(100)-oriented Mo₂SiGe surface in #4, 4.9 Å film
functional: DFT-PBE
mean distance to the nearest neighbour: 2.466 Å
distance between the film's outermost nuclei: 3.697 Å
shortest distance between two atoms: 2.394 Å

NbZn₃, (111) film, about 9 Å thick, with Ag for the outermost Zn
functional: DFT-PBE
mean distance to the nearest neighbour: 2.721 Å
height between the outermost atoms: 7.404 Å
distance from a replaced site to the nearest atom of the rest of the film: 2.816 Å

LaNi2As2 in P4/nmm, (100) surface, 8.5 Å film
functional: DFT-PBE
mean distance to the nearest neighbour: 2.485 Å
distance between the film's outermost nuclei: 6.976 Å
shortest distance between two atoms: 2.344 Å

(112̄0)-oriented GaAlNAs surface in #160, 7.0 Å film
functional: DFT-PBEsol
mean distance to the nearest neighbour: 2.022 Å
distance between the film's outermost nuclei: 6.659 Å
shortest distance between two atoms: 1.845 Å

(001)-oriented MgPt₂Al surface in #4, 10.0 Å film
functional: DFT-r2SCAN
mean distance to the nearest neighbour: 2.556 Å
distance between the film's outermost nuclei: 8.605 Å
shortest distance between two atoms: 2.462 Å

WMoSi₄, (010) film, about 8 Å thick ({001} on the underlying tetragonal axes), with Al for the outermost Si
functional: DFT-PBE
mean distance to the nearest neighbour: 2.606 Å
height between the outermost atoms: 6.637 Å
distance from a replaced site to the nearest atom of the rest of the film: 2.641 Å

(110)-oriented PtHgSn surface in #216, 6.8 Å film
functional: DFT-PBEsol
mean distance to the nearest neighbour: 2.741 Å
distance between the film's outermost nuclei: 4.835 Å
shortest distance between two atoms: 2.684 Å

BiSbSeTe₂ in #12, sheet, 2 layers
functional: PBE+D3(BJ)
mean distance to the nearest neighbour: 2.994 Å
height between the outermost atoms: 17.10 Å
mean spacing of the layers: 9.905 Å

(010)-oriented GaAlAsSb surface in #8, 8.4 Å film
functional: DFT-PBE
mean distance to the nearest neighbour: 2.519 Å
distance between the film's outermost nuclei: 7.210 Å
shortest distance between two atoms: 2.436 Å

(100)-oriented Hf₄CN₂ surface in #119, 6.8 Å film
functional: DFT-PBEsol
mean distance to the nearest neighbour: 2.201 Å
distance between the film's outermost nuclei: 4.806 Å
shortest distance between two atoms: 2.134 Å

W3Mo2 in C2/m, (001) surface, 5.0 Å film
functional: DFT-PBEsol
mean distance to the nearest neighbour: 2.582 Å
distance between the film's outermost nuclei: 3.629 Å
shortest distance between two atoms: 2.572 Å

(110)-oriented D03 Fe₃Ga surface, 8.0 Å film
functional: DFT-PBEsol
mean distance to the nearest neighbour: 2.430 Å
distance between the film's outermost nuclei: 6.649 Å
shortest distance between two atoms: 2.387 Å

In2Ga2PAs3 in Cm, (010) surface, 6.2 Å film
functional: DFT-PBEsol
mean distance to the nearest neighbour: 2.457 Å
distance between the film's outermost nuclei: 4.827 Å
shortest distance between two atoms: 2.342 Å

(110)-oriented ZrGeTe₄ surface in #36, 11.6 Å film
functional: DFT-r2SCAN
mean distance to the nearest neighbour: 2.725 Å
distance between the film's outermost nuclei: 11.39 Å
shortest distance between two atoms: 2.546 Å

thorium digermanide (ThGe₂) in #63, (001) surface, 6.0 Å film
functional: DFT-r2SCAN
mean distance to the nearest neighbour: 2.700 Å
distance between the film's outermost nuclei: 4.184 Å
shortest distance between two atoms: 2.478 Å

(100)-oriented MnP-type nickel monosilicide surface, 13.0 Å film
functional: DFT-PBE
mean distance to the nearest neighbour: 2.286 Å
distance between the film's outermost nuclei: 12.09 Å
shortest distance between two atoms: 2.240 Å